Computed values

We ran HSE on a (100)-oriented surface of yttrium nickel germanide YNiGe2 [Cmcm] (4.0 Å film) (remark: doubtful: it includes the strain energy of another functional's geometry) and found that its γ_surf is 1.31 J m⁻². When sodium at the calcium position in Ca-Fe-Ni compound CaFe2Ni3 [P6/mmm] (1 in 6) is calculated with GGA-PBEsol, the substitution energy is 1.74 eV. When the Pd-Ag compound Pd3Ag [Cmmm] is calculated with HSE, the average DOS within approximately ±0.4 eV of the Fermi level is 0.709 states/eV per atom. When the Ti-Pd compound Ti5Pd [Cmmm] is calculated with HSE, the E_form is -0.17 eV/atom. We ran r²SCAN on a neutral vacant tin site (site 2 of 3) in Mg-La-Sn compound MgLa2Sn8 [P4/mmm] (33-atom cell) (remark: doubtful: the cells may differ in a second way, such as a distortion that only some of them made, so their differences needn't come from the stated change) and found that its average outward displacement of the defect's nearest neighbors is 0.022 Å and its maximum displacement of a host atom from its unrelaxed position is 0.507 Å. When Hägg carbide (Fe5C2) is calculated with GGA-PBEsol, the shortest interatomic distance is 1.922 Å. We ran PET-OMat-S (machine-learned potential) on a (11-20)-oriented surface of nickel gold antimonide NiAu2Sb6 [P-31m] (10.2 Å film) and found that its γ_surf is 0.50 J m⁻². When bismuth at the selenium position (next to 1 Pt and 2 Sn) in tin platinum selenide Sn2PtSe6 [C2/m] (1 in 18) is calculated with r2SCAN+rVV10, the substitution energy is 1.51 eV. We ran r²SCAN on germanium at the indium position in a sheet of InSbO3 (1 in 6) and found that its electron affinity (EA) is 2.76 eV. We ran r²SCAN on bismuth at the silicon position in gittinsite (CaZrSi2O7) (1 in 6) and found that its substitution energy is 7.94 eV. When a (100)-oriented surface of Ba-Sr-Ca compound Ba4Sr4Ca5 [I4/m] (14.8 Å film) is calculated with AM05, the work function is 0.59 eV. We ran HSE on tantalum at the titanium position in titanium molybdenum antimonide Ti2MoSb [P4/mmm] (1 in 16) and found that its substitution energy is 0.53 eV. When SnPbCd8Se2Te8 [Cmmm] is calculated with BLYP (remark: doubtful: it includes the strain energy of another functional's geometry), the ΔH_mix relative to SnCd4SeTe4 (I4/mmm) and PbCd4SeTe4 (I4/mmm) is -0.482 meV/atom. When silver at the vanadium position in calcium vanadium oxide CaV2O5 [P2_1/m] (1 in 8) is calculated with r2SCAN+rVV10, the net spin magnetic moment per cell is 2 μB and the maximum spin magnetic moment on a single atom is 0.747 μB. When the Fe-Rh-Pt-Ga compound FeRh4PtGa2 [P4/mmm] is calculated with r²SCAN (remark: doubtful), the mean atomic volume is 13.8 Å³/atom. When a (110)-oriented surface of Sc-Zr-Cu compound ScZr3Cu4 [P4/mmm] (9.1 Å film) is calculated with optB88-vdW, the average DOS within approximately ±0.2 eV of the Fermi level is 1.048 states/eV per atom.